Calculated properties

## the reactant complex of the gas-phase abstraction Rh(MeCp)(chd) + O → Rh(cyclo[CH2CHCHCHCHCH])(MeCp) + OH, triplet; chd: 1,3-cyclohexadiene
ωB97X-D3(BJ) results
C-H distance (bond that the reaction breaks): 1.10 Å
C-H Mayer bond order (bond that the reaction breaks): 0.92
O-H distance (bond that the reaction forms): 2.33 Å
O-H Mayer bond order (bond that the reaction forms): 0.00

## B on Ta's site in amorphous Ta50C25N25, mean over sites
PBEsol on r2SCAN geometries results
remark: not checked against measurements; a learned potential made the glass
substitution energy (against bulk B and bulk Ta): 2.22 eV

## the reaction Ir(CH2CHCHCH2)(Cp)* → Ir(CH2CHCHCH2)* + (Cp)* on Ir(100)
r2SCAN+rVV10//rev-vdW-DF2 results
remark: the same calculation in rev-vdW-DF2 missed its lab check; no saddle was found on the path
energy of the proposed path's top above the adsorbed reactant: 0.27 eV
energy of the proposed path's top relative to the gas-phase reactant: -1.61 eV

## bulk ScF3 (Pm-3m), etch reaction ScF3(s) + PEt3(g) → ScF3(PEt3)(g)
HSE06-D3(BJ)//r2SCAN+rVV10 results
remark: only r2SCAN+rVV10 has a lab check's verdict
overall reaction energy per atom removed: 2.18 eV

## gaseous Ru(PhEt)(cod), name: (1,5-cyclooctadiene)(ethylbenzene)ruthenium
G0W0@ωB97X-D3(BJ)//ωB97X-D3(BJ) results
remark: not checked against measurements
binding energy of occupied level 7 (counted from the highest, with levels of like energy grouped): 10.6 eV
binding energy of occupied level 8 (counted from the highest, with levels of like energy grouped): 11.7 eV
binding energy of occupied level 9 (counted from the highest, with levels of like energy grouped): 11.7 eV
binding energy of occupied level 10 (counted from the highest, with levels of like energy grouped): 12.1 eV
binding energy of occupied level 11 (counted from the highest, with levels of like energy grouped): 12.7 eV
binding energy of occupied level 12 (counted from the highest, with levels of like energy grouped): 13.0 eV

## cleavage of the Si–N bond of the silicon nitride cluster model Si(OH)₃-NH₂ by HF in aqueous solution, 1 M etchant, no further explicit water, associative path
LC-ωPBE-D3(BJ)/SMD//B3LYP-D4 results
remark: this method missed its lab check; the change with temperature is unreliable; ωB97M-V's Si-N barriers are far below those from measured etch rates
log10 of the Eyring rate per bond in s⁻¹ (80 °C, 1 mol/L of etchant): 9.2

## In-Ga-Zn oxide (amorphous, 2:3:1 metal atomic ratio), O atom (bonded to 2 In and 1 Ga; 2.44 Å from the defect) at interstitial H (charge +1; as a hydroxyl; nearest metals Ga at 2.4 Å, Ga at 2.5 Å, Ga at 3.2 Å, Ga at 3.2 Å and In at 3.5 Å)
DFT-r2SCAN results
remark: not checked against measurements; a learned potential made the glass; includes a lasting rearrangement of the glass; without the cell's charged background, about 0.2 eV higher per unit of positive charge; with the core hole its sign may differ
initial-state O 1s binding-energy shift (relative to its element's mean in the defect-free film): -0.04 eV
initial-state O 1s binding-energy shift (relative to the same atom without the defect): 0.18 eV

## hydroxylated wurtzite ZnO(0001), with 5.6 bridging OH per nm², C atom (in C2H5OZn; bonded to 2 H, O and C) of the adsorbed product of the step O-ZnEt* + N2O → O-Zn(OEt)* + N2 (earlier: ZnEt2 binds at O-H and loses Et as C2H6), coverage 0.92 per nm²
r2SCAN+rVV10 results
remark: the slab has an unscreened polarization field; the product may have lower forms
bond length C-H: 1.10 Å
bond length C-O: 1.40 Å
bond length C-C: 1.53 Å
height above the adsorbate-free surface's top heavy atom: 2.9 Å

## an adatom of Br on free-standing monolayer 2H-MoTe2
dielectric-dependent range-separated hybrid r2SCAN results
remark: a further charge may be stable
most stable charge with Fermi level in mid gap: -1 e
highest stable charge: 1 e
lowest stable charge: -1 e

## (0001)-oriented β-Si₃N₄ with 6.0 NH₂ and 6.0 NH surface species per nm², band of the bend of CH bonded to two C and Ru (mixed with the skeletal bend at CH bonded to two C and Ru; the 4th highest in wavenumber of 4 such; 6 modes per cell) at the reacting site after the step N-H* + Ru(EtCp)(dmpd) → N-Ru(EtCp)* + Hdmpd (dmpd = 2,4-dimethylpentadienyl), lateral cell size 1.5 nm²
r2SCAN+rVV10 results
remark: not checked against measurements; the product may have lower forms
infrared intensity (per cell, field normal to the surface): 37 km/mol

## hydroxylated m-HfO₂(-111) with 2.3 terminal OH, 2.3 bridging OH and 2.3 H₂O per nm², Al atom (in C2H6Al; bonded to 2 C, and to 2 O of the surface) of the adsorbed product of the step O-H* + AlMe3 → O-AlMe2* + CH4, adsorbate coverage of 0.76 per nm²
PBEsol ΔSCF on r2SCAN+rVV10 geometries results
remark: its lab check passed, but had no case like this; its calibration, in a metal, may not carry over; the product may have lower forms
core-level Al 2p3/2 binding energy (from the vacuum level of the adsorbate-free surface, calibrated to one measured line): 77.71 eV

## chlorinated rutile TiO2(110), with 2.6 terminal Cl and 2.6 bridging Cl per nm², surface Ti atom (bonded to 4 O and Cl, and to F of the adsorbate; 2.6 Å below the adsorbate-free surface's top heavy atom) beside reacted F2 (split into 2 × F (on Ti)), adsorbate coverage of 0.87 per nm²
HSE06 ΔSCF on r2SCAN+rVV10 geometries results
remark: its lab check passed, but had no case like this; the substrate's Ti line converged slowly; other products may be lower; less sure, as electrons probably drifted into a level that the hole pulls down; less sure for a transition metal in a compound
core-level Ti 2p3/2 binding-energy shift (relative to the substrate's own line): -0.05 eV

## rhombohedral lanthanum aluminum oxide, Ta at an interstitial site
r2SCAN with HSE06 band edges results
remark: a lower state may be missing; the guest may have taken a host atom's site; spin-orbit coupling matters here, and is left out; less sure for a partly filled d or f shell; r2SCAN misplaces the host's 4f levels; an unsure finite-size correction; the host's gap may be too narrow
transition level above valence band (+5/+4): 3.27 eV
transition level below conduction band (+5/+4): 2.05 eV

## the reaction AlCpCl* → Al(Cp)* + Cl* on Al-terminated D023-ZrAl3(110)
optB88-vdW//rev-vdW-DF2 results
remark: this method puts whole depositions too far uphill
reaction energy (each species adsorbed separately): 0.01 eV

## alpha-quartz germanium oxide, S on the O site, net spin moment: 1 μB for charge +1, 0 μB for charge 0
HSE06 + one-dimensional multiphonon theory results
remark: the same atoms are lower as another defect; such values missed their lab check badly, and real capture can be far faster
direct multiphonon capture cross-section at 300 K (hole capture at charge 0): 1.8e-17 cm²
direct multiphonon capture cross-section at 150 K (hole capture at charge 0): 1.5e-17 cm²
direct multiphonon capture cross-section at 450 K (hole capture at charge 0): 2.4e-17 cm²
direct multiphonon capture coefficient at 300 K (hole capture at charge 0): 6.5e-11 cm³/s
activation energy of the capture cross-section near 300 K (hole capture at charge 0): 0.02 eV

## gas-phase electron-impact dissociative ionization of AlBr₃·py to AlBr₃⁺ + neutral pyridine, with 2 electrons outgoing, py: pyridine
CCSD(T)//ωB97X-D3(BJ) results
remark: not checked against measurements
thermochemical threshold energy at 0 K: 12.30 eV

## PdCl₂ bulk phase (Pnnm), etch reaction PdCl2(s) + 2 Hacac(g) → Pd(acac)2(g) + 2 HCl(g)
HSE06-D3(BJ)//r2SCAN+rVV10 results
remark: only r2SCAN+rVV10 has a lab check's verdict
overall reaction energy per atom removed: 1.85 eV

## amorphous oxide of Ga and Zn in the atomic ratio 1:2, Ga atom (neighbours O at 1.80, 1.87, 1.89 and 1.89 Å; nearest metal Zn at 2.96 Å; 3.85 Å from the defect) at interstitial H (charge +1; as a hydroxyl; nearest metals Zn at 2.4 Å, Zn at 2.5 Å, Ga at 2.6 Å, Zn at 2.7 Å and Ga at 3.4 Å)
DFT-r2SCAN results
remark: not checked against measurements; a learned potential made the glass; includes a lasting rearrangement of the glass; without the cell's charged background, about 0.2 eV higher per unit of positive charge; with the core hole its sign may differ
initial-state Ga 1s binding-energy shift (relative to its element's mean in the defect-free film): -0.01 eV
initial-state Ga 1s binding-energy shift (relative to the same atom without the defect): -0.35 eV

## gallium(III) nitride (GaN), Be on the Ga site neighboring Mn on the Ga site, charge +1, spin 1, about Cs symmetry, nucleus: Ga with 4 N at 1.92 to 2.04 Å, 3.19 Å from the atom with the most spin, mean of 2 alike
DFT-HSE06 results
remark: the isotropic part lacks core polarization
principal ⁶⁹Ga hyperfine value (smallest in size): 26.4 MHz
principal ⁶⁹Ga hyperfine value (middle in size): 26.6 MHz
principal ⁶⁹Ga hyperfine value (largest in size): 33.4 MHz

## Ge on Si's site near the interface of pseudomorphic Si0.5Ge0.5 on Si(001), 2.0 Å into the Si from interface 1, at a site bonded to 4 Si, Fermi level at the VBM of Si0.5Ge0.5, against Ge and Si
HISS results
remark: one site in one model; not checked against measurements
formation energy (charge 0): 0.01 eV

## vacancy-compensated Gd-doped Pca2₁ ZrO₂, Gd on 12.5% of cation sites and vacancies on 3.12% of O sites, polar-phase (001) in-plane lattice, ε∥ = 0%, this phase in its lowest-energy epitaxial orientation, single quasirandom Zr₂₈Gd₄O₆₂ supercell
r2SCAN+rVV10 results
volume per cation site: 34.94 Å³
mean in-plane stress (positive if tensile): 0.0 GPa

## La₂O₃ glass, reaction La-O + HBr → La-Br + H-O of one molecule with one La-O bond, at one representative 2.41 Å La–O bond, attacked La coordinated by 6 O, leaving O by 4 La at 95°, 98° and 110° to that bond
r2SCAN+rVV10 results
remark: a learned potential made the glass; other bonds change too; the molecule falls apart with no barrier; the attacked bond doesn't fully break
zero-point correction to the reaction energy (from the free gas and the empty glass): 0.17 eV

## interstitial F atom beneath the Ru(0001) surface, F coverage 5.2 atoms/nm² (3 per cell), most weakly bound atom at its most stable site 2.15–4.3 Å below the surface, the rest staying adsorbed
rev-vdW-DF2 results
remark: metastable, as a structure with a displaced host atom lies lower
vibrational frequency of F in the fixed host (lowest of three modes): 327 cm⁻¹
vibrational frequency of F in the fixed host (middle of three modes): 402 cm⁻¹
vibrational frequency of F in the fixed host (highest of three modes): 402 cm⁻¹

## alpha-aluminium oxide (R-3c), Mg on the Al site neighboring Y on the Al site, charge +2, spin 3/2, about C1 symmetry, nucleus: O with 3 Al at 1.89 to 2.14 Å, with the most spin
PBEsol on HSE06 geometries results
isotropic ¹⁷O hyperfine coupling a: -9.03 MHz
axial ¹⁷O hyperfine coupling b (A∥ = a + 2b): -26.6 MHz
quadrupole coupling eQVzz/h of ¹⁷O: -7.38 MHz
net spin on the atom (in its Voronoi cell): 0.524 electrons